At the r2SCAN+rVV10 level, non-polar orthorhombic (Pbcn) ZrO2 with Sc on 6.25% of the cation sites and F on 3.12% of the anion sites (stress-free, one quasi-random Zr30Sc2O62F2 cell) shows an effective coordination number of Sc of 5.9, a mean bond length of Sc of 2.095 Å, an effective coordination number of Zr of 5.7, a mean bond length of Zr of 2.093 Å, an effective coordination number of O of 2.9 and a mean bond length of O of 2.092 Å.
According to PBEsol on HSE06 geometries, interstitial Co (Co<sub>i</sub>) in GaN (charge +2, spin 3/2, about C3v symmetry, nucleus: Co with 3 N at 2.04 Å and 6 Ga at 2.32 to 2.58 Å, part of the defect and with the most spin) (remark: transition-metal guests' couplings missed their lab check; the orbital term is left out, and may be large) has an isotropic ⁵⁹Co hyperfine coupling a of -101 MHz and an axial ⁵⁹Co hyperfine coupling b (A∥ = a + 2b) of 16.5 MHz.
At the rev-vdW-DF2//r2SCAN+rVV10 level, Zr(NMe2)4 adsorbed on bare Si0.5Ge0.5(100), with buckled dimers (p(2×2)) (coverage 0.82 per nm², intact) (remark: the same calculation in r2SCAN+rVV10 missed its lab check; one random arrangement of the alloy) shows an adsorption energy (negative if bound) of -3.59 eV.
At the r2SCAN-D4//ωB97X-D3(BJ) level, the gas-phase dissociative electron attachment e⁻ + NbO(OMe) → NbO + OCH3⁻ (remark: not checked against measurements) shows a thermochemical threshold energy at 0 K of 2.69 eV.
At the LAK on r2SCAN geometries level, 4H-SiC (space group P6₃mc) in which Al replaces 2.78% of the C atoms (1.3×10²¹ cm⁻³) (periodic array of neutral dopants, site beside 4 Si (quasi-cubic), at the undoped r2SCAN lattice, site symmetry 3m, no spin-orbit coupling) (remark: not checked against measurements; another form is close in energy, and other methods may prefer it) shows a theoretical mean energy of the third-lowest minority-spin impurity band in the gap (above the valence band edge) of 1.82 eV, a theoretical bottom of the third-lowest minority-spin impurity band in the gap (above the valence band edge) of 1.53 eV, a theoretical top of the third-lowest minority-spin impurity band in the gap (above the valence band edge) of 2.05 eV, a filling of the third-lowest minority-spin impurity band in the gap of 19 %, a share on Al of the third-lowest minority-spin impurity band in the gap of 20 % and a share on Al's neighbors of the third-lowest minority-spin impurity band in the gap of 32 %.
At the PBEsol level, Lu<sub>2</sub>Ni<sub>12</sub>P<sub>7</sub> (space group P-6) (r2SCAN structure) shows a mean Fermi velocity of 1.93 ×10⁵ m/s.
According to harmonic transition-state theory on RPBE//rev-vdW-DF2, the reaction TiCl* → Ti* + Cl* on Si/Ti-terminated C54-TiSi2(131) (axes a < b < c) has a log10 of the forward rate constant in s⁻¹ (200 °C) of 3.2, a log10 of the forward rate constant in s⁻¹ (300 °C) of 4.8, a log10 of the forward rate constant in s⁻¹ (400 °C) of 5.9 and a log10 of the backward rate constant in s⁻¹ (300 °C, per site at unit coverages) of 10.0.
At the r2SCAN+rVV10 level, Pb-doped brookite TiO<sub>2</sub> (1 Pb on Ti sites and 1 oxygen vacancy per 16 f.u.) (lowest arrangement found, stress-free, space group P1) (remark: not checked against measurements; the brookite cell is partly reconstructed; the brookite cell's phonons weren't tested) shows a shortest lattice constant of 5.139 Å, a middle lattice constant of 5.449 Å, a longest lattice constant of 9.252 Å, a volume per formula unit of 32.38 Å³ and a largest displacement from an ideal site of 0.98 Å.
At the r2SCAN level, the chlorine-on-oxygen substitutional defect in amorphous indium-gallium-zinc oxide (In:Ga:Zn molar ratio of 2:3:1) (at an O site originally bonded to Ga at 1.88 Å, Ga at 2.02 Å, Zn at 2.12 Å, In at 2.22 Å) (remark: a learned potential made the glass; not checked against measurements; one site in one model; in a larger cell the conduction band may take its electrons) shows a transition level below conduction band (+1/-1) of -0.73 eV.
According to harmonic transition-state theory on rev-vdW-DF2, the reaction CH2CH2I* → CH2CHI* + H* on Cu(111) (remark: this method missed its lab check on barriers; only an estimate, as no saddle converged; a reactant or product has no intact minimum) has a log10 of the backward rate constant in s⁻¹ (300 °C, per site at unit coverages) of 6.6.
At the HSE06-D3//r2SCAN+rVV10 level, SiHMe3 adsorbed on Ge(100)-(2×1), with one Cl on each dimer atom (coverage 0.78 per nm², intact) (remark: not checked against measurements) shows an adsorption energy (negative if bound) of -0.31 eV.
According to HSE06, interstitial vanadium inside the layer in free-standing monolayer 2H-MoSe2 (remark: a hybrid suits the metal reservoir poorly; not checked against measurements) has a formation energy when neutral (from bcc V) of 2.30 eV.
According to r2SCAN, an intact O<sub>2</sub> molecule in the interstitial space of amorphous In–Ga–Zn oxide (In/Ga/Zn = 1/3/6) (remark: a learned potential made the glass; not checked against measurements, and a related check on crystals missed) has a standard deviation over sites beside voids of the effective correlation energy U of 0.37 eV.
At the r2SCAN+rVV10 level, antipolar Pbca ZrO<sub>2</sub> co-doped with 12.5% Nb on the cation sublattice and 6.25% N on the anion sublattice (stress-free, one quasi-random Zr28Nb4O60N4 cell) shows a mean Bader charge of Nb of 2.77 e, a mean Bader charge of Zr of 2.68 e, a mean Bader charge of N of -1.55 e and a mean Bader charge of O of -1.33 e.
At the r2SCAN+rVV10 level, SiMe3(NHSiMe3) adsorbed on W(110), with half a layer of O in threefold hollows (2×1) (coverage 0.88 per nm², intact) shows a net Bader charge on the adsorbate of 0.01 e and a work function change on adsorption of -0.34 eV.
According to r2SCAN, an O atom (neighbours Ga at 1.92 Å (which has 4 O), Ga at 1.94 Å (4 O), Zn at 1.99 Å (5 O), In at 2.28 Å (6 O); 2.47 Å from the defect) at an O vacancy (charge +2; the missing O was bonded to 2 In and 1 Ga; nearest metals Ga at 2.4 Å, In at 2.5 Å, In at 2.5 Å, Ga at 3.0 Å and Zn at 3.1 Å) in non-crystalline InGaZnO<sub>4</sub> (remark: not checked against measurements; a learned potential made the glass; without the cell's charged background, about 0.2 eV higher per unit of positive charge; with the core hole its sign may differ) has an initial-state O 1s binding-energy shift (relative to its element's mean in the defect-free film) of 0.94 eV and an initial-state O 1s binding-energy shift (relative to the same atom without the defect) of 0.45 eV.
According to LC-ωPBE-D3(BJ)/SMD//B3LYP-D4, Ge(GeH<sub>3</sub>)<sub>2</sub>(OH)-H oxidation at the Ge-H bond (Ge cluster model, oxidant: H<sub>2</sub>O<sub>2</sub>, solvent: water) (3 further explicit waters, etchant at 1 mol/L, one-step oxidation) (remark: this method missed its lab check; B3LYP-D4 and ωB97M-V disagree, so the saddle may be misplaced; ωB97M-V's barriers for Ge and SiGe are far above those from measured etch rates) has a Gibbs energy barrier at 25 °C (largest rise from the reactants or any minimum reached first) of 176.8 kJ/mol and a log10 of the Eyring rate per bond in s⁻¹ (25 °C, 1 mol/L of etchant) of -18.2.
At the RPBE on r2SCAN geometries level, a vacancy of Ni in amorphous Ni55W45 (mean over sites) (remark: not checked against measurements; a learned potential made the glass; sites were chosen for an easy hop of the host's atom) shows a barrier for a neighbouring Ni atom to hop in of 0.72 eV.
According to transition-state theory on ωB97M-V//r2SCAN+rVV10, the reaction [C5H7O2]* + Hf(NMe2)4 → NMe2* + [C5H7O2]Hf(NMe2)3 (Hf(NMe2)4 = tetrakis(dimethylamido)hafnium) at a full inhibitor layer of acetylacetone (enol) (bound by Hacac + NH2* → C5H7O2* + NH3; 3.4 per nm²), less one molecule per cell, on amorphous Si<sub>3</sub>N<sub>4</sub> with 4.3 NH<sub>2</sub> and 4.3 NH per 100 Å² of surface (1.16 nm² cell, gas at 10 Pa) (remark: not checked against measurements; from a constrained structure, not a true saddle; its edge-sharing tetrahedra may be unusually reactive; one patch of a glass that a learned potential made; the final products' energy is unknown; the slab has a lower form; with estimated vibrations) has a log10 of the net rate per site in s⁻¹, ignoring competing reactions (150 °C) of -40.9, a log10 of the net rate per site in s⁻¹, ignoring competing reactions (250 °C) of -34.4 and a log10 of the net rate per site in s⁻¹, ignoring competing reactions (350 °C) of -29.9.
According to r2SCAN, monoclinic P21/c ZrO<sub>2</sub> with 3.12% cation-site Sr doping and 1.56% of O sites vacant for charge compensation (clamped to the polar phase's (001) plane at -3% biaxial strain, in its own lowest orientation, one quasi-random Zr31SrO63 cell) (remark: not checked against measurements) has an energy relative to the polar Pca21 film of -27.6 meV per formula unit.
According to r2SCAN-D4/SMD//B3LYP-D4 with 12 explicit outer waters, the aqueous equilibrium [SbF2(OH)2]⁻ + HF ⇌ [SbF3(OH)]⁻ + H2O (remark: not checked against measurements, and ωB97M-V/SMD's mean absolute error on binding constants is 1.8 log units) has a log10 of the equilibrium constant at 25 °C of 0.6.
According to LAK on r2SCAN geometries, an In atom (with a share of the trapped electrons; neighbours O at 2.10, 2.19, 2.20 and 2.24 Å; nearest metal In at 2.99 Å; 2.86 Å from the defect) at interstitial H (charge -1; as a hydroxyl; nearest metals Ga at 2.3 Å, Zn at 2.5 Å, In at 2.7 Å, In at 2.8 Å and Zn at 2.8 Å) in amorphous In-Ga-Zn-O (In:Ga:Zn = 2:1:1) (remark: such values missed their lab check, which had only other elements; a learned potential made the glass; it may ionize in a larger cell; metals trap two of the electrons, and in HSE06 such forms are almost never as stable as charge +1; includes a lasting rearrangement of the glass) has a quadrupole coupling C_Q of ¹¹⁵In of 138 MHz and a field-gradient asymmetry η of 0.54.
According to r2SCAN+rVV10//rev-vdW-DF2, the reaction Rh(C2H4)2Cp(g) + 49/2 O3(g) → Rh(s) + 9 CO2(g) + 49/2 O2(g) + 13/2 H2O(g) (remark: this method missed its lab check, putting depositions too far uphill) has an electronic reaction energy of -95.67 eV, a reaction free energy with each gas at 1 bar (200 °C) of -105.13 eV, a reaction free energy with each gas at 1 bar (300 °C) of -107.20 eV and a reaction free energy with each gas at 1 bar (400 °C) of -109.22 eV.
According to transition-state theory on ωB97M-V//PBE0-D3(BJ), the gas-phase reaction MoCl5 + HF → MoFCl4 + HCl (remark: not checked against measurements; the barrier from the reactants' complex may be much higher) has a log10 of the rate per molecule in s⁻¹ under 100 Pa of the co-reactant (200 °C) of 0.6, a log10 of the rate per molecule in s⁻¹ under 100 Pa of the co-reactant (300 °C) of 1.0 and a log10 of the rate per molecule in s⁻¹ under 100 Pa of the co-reactant (400 °C) of 1.3.